First-principles data

Formula, Space group, System, Method, Binding energy (BE) of one additional Ni atom [eV], ΔV_rel(Ni_i) [Å^3], Δμ_tot of the cell upon incorporation of a single Ni atom [μ_B]
HfZr4C5, I4/mmm, interstitial Ni, PBEsol, -4.33, 15.0, 0.00